Computed values

Task: estimate the transition-state theory on ωB97M-V//r2SCAN+rVV10 result for the reaction O-H* + HfCpCl3 → O-Hf(C5H5)Cl2* + HCl (HfCpCl3 = trichloro(cyclopentadienyl)hafnium) at a full inhibitor layer of (dimethylamino)trimethylsilane (bound by SiMe3(NMe2) + H* → SiC3H9* + C2H7N; 2.5 per nm²) on a-HfO2 (6.7 OH/nm²) (at a gas pressure of 10 Pa, in a 1.19 nm² simulation cell) (remark: not checked against measurements; from a constrained structure, not a true saddle; one patch of a glass that a learned potential made; with estimated vibrations).
Answer: log10 of the net rate per site in s⁻¹, ignoring competing reactions (150 °C) -9.4, log10 of the net rate per site in s⁻¹, ignoring competing reactions (250 °C) -8.2 and log10 of the net rate per site in s⁻¹, ignoring competing reactions (350 °C) -7.3

Q: What does r2SCAN+rVV10 give for Al–Ce co-doped polar o-phase ZrO2 (Pca2_1) with Al on 6.25% and Ce on 3.12% of cation sites, compensated by vacancies on 1.56% of O sites (unstressed, one Zr29Al2CeO63 SQS, uniform polarization inversion, polar → tetragonal → reversed polar) (remark: not checked against measurements)?
A: The switching barrier is 22.3 meV per formula unit, the energy of the reversed state relative to the start, with the dopants left in place is 17.3 meV per formula unit and the spontaneous polarization (half the charge switched along c) is 43.5 μC/cm².

Task: estimate the ωB97M-V//ωB97X-D3(BJ) result for gaseous Rh(NH2)(chd) (name: amido(1,3-cyclohexadiene)rhodium).
Answer: change in the cation's energy on relaxing from the neutral's geometry -0.44 eV

Q: What does GGA-PBEsol give for the band of the umbrella of CH3 bonded to Si (2 modes per cell) at the reacting site after the step N-H* + SiMe3(NMe2) → N-SiMe2(NMe2)* + CH4 on β-Si3N4(0001) with 6.0 NH2 and 6.0 NH per nm² (1.5 nm² cell) (remark: not checked against measurements; the product may have lower forms; rough, from few k-points)?
A: The infrared intensity (per cell, summed over both in-plane directions) is 130 km/mol.

Task: estimate the PBE0-D3(BJ)/SMD//B3LYP-D4 result for the aqueous oxidation of the Si-Si bond of SiH2(OH)-SiH2OH (a cluster model of silicon) by HO2⁻ (3 further explicit waters, etchant at 1 mol/L, multistep oxidation) (remark: this method missed its lab check; the change with temperature is unreliable).
Answer: log10 of the Eyring rate per bond in s⁻¹ (80 °C, 1 mol/L of etchant) 7.7

Q: What does r2SCAN molecular dynamics give for the recoil ejection of SiH from the surface of H-covered Si0.5Ge0.5(100)(2×1) (two H per dimer, one on each atom) (individual trajectory after a 8.318 eV surface-normal kick toward the vacuum on SiH as a whole, linked to the slab by 3 Si–Ge bonds, its Si located 1.47 Å below the uppermost atom, 1.22 nm² cell at 0 K)?
A: The rise of the SiH (at 7.36 fs) is 0.53 Å, the rise of the SiH (at 15.29 fs) is 1.05 Å, the rise of the SiH (at 24.3 fs) is 1.52 Å, the rise of the SiH (at 35.74 fs) is 2.00 Å, the rise of the SiH (at 50.16 fs) is 2.51 Å and the rise of the SiH (at 68.51 fs) is 3.06 Å.

Q: What does r2SCAN meta-GGA give for a TiN(001)/a-HfO2/TiN(001) stack with 5.2 additional O atoms per nm² (interface no. 2) (remark: one small model of the interface)?
A: The areal density of N-Hf bonds from electrode to oxide is 3.4 per nm², the mean length of N-Hf bonds from electrode to oxide is 2.70 Å, the areal density of Ti-O bonds from electrode to oxide is 13.7 per nm² and the mean length of Ti-O bonds from electrode to oxide is 1.89 Å.

Q: What does PBEsol ΔSCF on r2SCAN+rVV10 geometries give for a C atom (in C2H7O2Si; bonded to 3 H and Si; one of 2 alike) of the adsorbed product of the step O-SiMe2(NMe2)* + H2O2 → O-SiMe2(OOH)* + HNMe2 (earlier: SiMe2(NMe2)2 binds at O-H and loses NMe2 as HNMe2) on α-cristobalite SiO2(101) slab with single (Q3) silanols at a coverage of 4.9 nm⁻² (adsorption density 0.61 nm⁻²) (remark: not checked against measurements; the product may have lower forms)?
A: The core-level C 1s binding-energy shift (relative to C bonded to 3 H and Si in gaseous SiMe2(NMe2)2) is 0.40 eV.

Task: estimate the CCSD(T)//ωB97X-D3(BJ) result for the gas-phase dissociative ionization e⁻ + AlHCl2 → AlCl2⁺ + H + 2 e⁻ (remark: not checked against measurements).
Answer: thermochemical threshold energy at 0 K 11.41 eV

Task: estimate the ωB97X-D3(BJ) result for gaseous SeH(CF3)⁺ (doublet, cation of: hydrido(trifluoromethyl)selenium).
Answer: Se-H distance 1.478 Å, Se-C distance 2.062 Å and C-Se-H angle 92 degrees

Q: What does transition-state theory on optB88-vdW//r2SCAN+rVV10 give for the reaction O-H* + MoO2Br2 → O-MoO2Br* + HBr at a full inhibitor layer of aniline (bound by aniline + OH* → C6H6N* + H2O; 4.5 per nm²), less one molecule per cell, on a-Al2O3 (7.2 OH/nm²) (at a gas pressure of 10 Pa, in a 1.11 nm² simulation cell) (remark: not checked against measurements; from a constrained structure, not a true saddle; one patch of a glass that a learned potential made; the products lie above the transition state; the slab has a lower form; with estimated vibrations)?
A: The log10 of the rate constant of the reaction from the adsorbed state in s⁻¹ (400 °C) is 4.5.

Task: estimate the r2SCAN meta-GGA result for an O atom (neighbours Zn at 1.97 Å (which has 4 O), Zn at 2.02 Å (4 O), Zn at 2.04 Å (4 O), Zn at 2.12 Å (3 O); 2.35 Å from the defect) with the most spin in its sphere at an O vacancy holding two H (charge +1; as two H on metals; the missing O was bonded to 4 Zn; nearest metals Zn at 1.8 Å, Zn at 1.9 Å, Zn at 2.3 Å, Zn at 2.4 Å and Zn at 3.1 Å) in amorphous InZnO_x (In/Zn = 1/5) (remark: a learned potential made the glass; the structure isn't a minimum in HSE06; this form is never the stable one in HSE06).
Answer: isotropic ¹⁷O hyperfine coupling -37.0 MHz, principal ¹⁷O hyperfine value (smallest in size) -9.0 MHz, principal ¹⁷O hyperfine value (middle in size) -9.0 MHz and principal ¹⁷O hyperfine value (largest in size) -92.0 MHz

Q: What does PBE0-D3(BJ)//ωB97X-D3(BJ) give for the gas-phase dissociation GeHMe2Cl → GeMe2Cl + H (remark: not checked against measurements)?
A: The bond dissociation energy at 0 K is 3.39 eV.

Task: estimate the LAK on r2SCAN geometries result for GaN (P63mc) with S on 1.39% of the N sites (6.1×10²⁰ cm⁻³) (periodic array of neutral dopants, at the undoped r2SCAN lattice, no spin-orbit coupling) (remark: the same calculation in HSE06 missed its lab check).
Answer: calculated change in the band gap (undoped host with as many electrons in jellium) -0.010 eV, rise of the absorption edge (undoped host with as many electrons in jellium) 1.041 eV, optical effective mass (undoped host with as many electrons in jellium) 0.373 m_e and unscreened plasma energy (undoped host with as many electrons in jellium) 1.50 eV

Task: estimate the optB88-vdW//rev-vdW-DF2 result for the splitting of adsorbed TiI3 into adsorbed TiI2 and one iodine adatom on the silicon-terminated (210) face of TiSi (axis lengths b < c < a) (remark: the same calculation in rev-vdW-DF2 missed its lab check; the top lies below the separated reactants or products).
Answer: activation barrier from the adsorbed reactant 0.46 eV

Q: What does r2SCAN meta-GGA give for an O atom (bonded to 3 In and 1 Zn; 2.48 Å from the defect) at interstitial H (charge +1; as a hydroxyl; nearest metals In at 2.5 Å, In at 2.7 Å, In at 2.7 Å, In at 2.7 Å and Zn at 2.7 Å) in a-In–Ga–Zn–O with cation ratio In:Ga:Zn = 2:2:1 (remark: not checked against measurements; a learned potential made the glass; includes a lasting rearrangement of the glass; without the cell's charged background, about 0.2 eV higher per unit of positive charge; with the core hole its sign may differ)?
A: The initial-state O 1s binding-energy shift (relative to its element's mean in the defect-free film) is -0.20 eV and the initial-state O 1s binding-energy shift (relative to the same atom without the defect) is -0.05 eV.

Q: What does scalar-relativistic r2SCAN give for a pair of neutral Ge and Sr atoms in vacuum (lowest-energy state found, separate α and β spatial orbitals)?
A: The expectation value of S² (2.2 Å apart) is 2.01, the expectation value of S² (2.4 Å apart) is 2.59 and the expectation value of S² (2.6 Å apart) is 2.57.

Task: estimate the LAK on r2SCAN geometries result for a Zn atom (neighbours O at 1.88, 1.89 and 1.94 Å; nearest metal Zn at 2.84 Å; 2.19 Å from the defect) at an O vacancy (charge +2; the missing O was bonded to 2 In and 2 Zn; nearest metals Zn at 2.2 Å, In at 2.4 Å, In at 2.4 Å, Ga at 3.0 Å and Zn at 3.5 Å) in amorphous form of InGaZnO4 (remark: such values missed their lab check; a learned potential made the glass; includes a lasting rearrangement of the glass).
Answer: quadrupole coupling C_Q of ⁶⁷Zn 51.8 MHz and field-gradient asymmetry η 0.06

Task: estimate the HSE06 hybrid DFT result for nitrogen substituting for oxygen next to germanium substituting for indium in bixbyite In2O3 (charge +1, spin 1/2, on the In site with 6 O at a mean 2.18 Å, about C1 symmetry, nucleus: In with 5 O at 2.13 to 2.32 Å and 1 N at 2.25 Å, 2.25 Å from the atom with the most spin) (remark: this charge is never the stable one).
Answer: quadrupole coupling eQVzz/h of ¹¹⁵In 101 MHz, field-gradient asymmetry η 0.65, net spin on the atom (in its Voronoi cell) -0.005 electrons, net s spin on the atom (in its PAW sphere) -0.006 electrons, net p spin on the atom (in its PAW sphere) -0.006 electrons and net d spin on the atom (in its PAW sphere) 0.001 electrons

Q: What does B2GP-PLYP-D3(BJ)//ωB97X-D3(BJ) give for the gas-phase ion-pair formation e⁻ + InMe(NiPr2) → InMe⁻ + NiPr2⁺ (rearranged) + e⁻ (remark: not checked against measurements)?
A: The thermochemical threshold energy at 0 K is 6.03 eV.

Task: estimate the binary-encounter-Bethe (BEB) theory on Hartree-Fock orbitals with an ωB97M-V threshold result for gaseous Nb(NEt2) (name: (diethylamido)niobium) (remark: not checked against measurements; Hartree-Fock's electronic state may differ from DFT's).
Answer: electron-impact ionization rate coefficient (Maxwellian electrons, kT = 2 eV) 2.4e-15 m³/s, electron-impact ionization rate coefficient (Maxwellian electrons, kT = 3 eV) 1e-14 m³/s, electron-impact ionization rate coefficient (Maxwellian electrons, kT = 5 eV) 4.2e-14 m³/s and electron-impact ionization rate coefficient (Maxwellian electrons, kT = 10 eV) 1.6e-13 m³/s

Task: estimate the B2GP-PLYP-D3(BJ)//ωB97X-D3(BJ) result for the gas-phase dissociative ionization e⁻ + SeMeBr → SeBr + CH3⁺ + 2 e⁻ (remark: not checked against measurements).
Answer: thermochemical threshold energy at 0 K 12.26 eV

Q: What does DD-r2SCAN give for nitrogen at an interstitial site next to sulfur at a substitutional site in diamond cubic Si (Fd-3m, no. 227) (spin magnetic moments of 0 and 1 μB in charge states +1 and 0, respectively) (remark: depends on the cell's size; such barriers missed their lab check, and real ones can be far lower)?
A: The Marcus capture barrier (electron capture at charge +1) is 0.04 eV.

Q: What does ωB97M-V//ωB97X-D3(BJ) give for gaseous ZnEt(iPr) (name: ethyl(isopropyl)zinc) (remark: not checked against measurements; more diffuse functions might bind the anion more; the ion is at best metastable)?
A: The adiabatic electron affinity is -0.44 eV and the anion vertical detachment energy is 0.10 eV.